First-principles data

| Formula | Space group | System | Method | Remark | Result |
|---|---|---|---|---|---|
| SnV4O12 | C2 | holes | HSE06+SOC | The holes are so heavy that they may hop rather than move in bands, which the calculation assumes | Seebeck coefficient α for a doping density of 1e+18/cm³ at 300 K 723 μV K⁻¹; Seebeck coefficient α for a doping density of 1e+19/cm³ at 300 K 524 μV K⁻¹; Seebeck coefficient α for a doping density of 1e+20/cm³ at 300 K 328 μV K⁻¹; Seebeck coefficient α for a doping density of 1e+21/cm³ at 300 K 142 μV K⁻¹ |
| B1 YAs | - | holes | HSE06+SOC | - | Seebeck coefficient α for a doping density of 1e+18/cm³ at 300 K -12 μV K⁻¹; Seebeck coefficient α for a doping density of 1e+19/cm³ at 300 K -12 μV K⁻¹; Seebeck coefficient α for a doping density of 1e+20/cm³ at 300 K -9 μV K⁻¹; Seebeck coefficient α for a doping density of 1e+21/cm³ at 300 K 17 μV K⁻¹ |
| Na2TiOS2 | P21/c | negative charge carriers (e⁻) | r²SCAN+SOC | The electrons are so heavy that they may hop rather than move in bands, which the calculation assumes | Seebeck coefficient α for a doping density of 1e+18/cm³ at 300 K -772 μV K⁻¹; Seebeck coefficient α for a doping density of 1e+19/cm³ at 300 K -573 μV K⁻¹; Seebeck coefficient α for a doping density of 1e+20/cm³ at 300 K -375 μV K⁻¹; Seebeck coefficient α for a doping density of 1e+21/cm³ at 300 K -181 μV K⁻¹ |
| hexagonal ZnIn2S4 | P-3m1 | negative charge carriers (e⁻) | r²SCAN+SOC | The undoped crystal's own electrons and holes change the coefficient by 10 μV/K or more up to 10¹⁸ per cm³ at 600 K and up to 10¹⁹ at 900 K, and the second set's often at heavier doping and lower temperature too. Those values hang on the gap, and on giving electrons and holes the same relaxation time. r2SCAN usually makes a gap too narrow. HSE06 gives these bands a gap of 1.00 eV | Seebeck coefficient α for a doping density of 1e+18/cm³ at 300 K -313 μV K⁻¹; Seebeck coefficient α for a doping density of 1e+19/cm³ at 300 K -139 μV K⁻¹; Seebeck coefficient α for a doping density of 1e+20/cm³ at 300 K -30 μV K⁻¹ |